DFT results

## near-interface V_O–F complex for SiO2 on strain-relaxed Si0.25Ge0.75(001), 0.0 Å into the a-SiO2 from interface 1
HISS results
remark: one site in one model; its depth differs with its charge; the same calculation in HSE06 missed its lab check
Et − Ev (+1/0), Si0.25Ge0.75: 0.59 eV
Et − Ev (0/-1), Si0.25Ge0.75: 0.69 eV